Simulation summary

compound	system	functional	remark	EB(Hf 4f, with defect) − EB(Hf 4f, same atom without defect) [eV]
monoclinic HfO2(001) on amorphous SiO2	Hf atom (bonded to 6 O at 2.00 to 2.18 Å; 2.3 Å from the defect's centre; 1.1 Å into the monoclinic HfO2 from the interface) at an O vacancy (charge +2; 0.6 Å into the amorphous SiO2 from the interface) in a stack	r2SCAN ΔSCF on HSE06 geometries	atoms' shifts narrowly missed their lab check; one small model of the interface; atoms move off their sites; the frozen core made Hf's shifts 21% too large in test molecules	0.75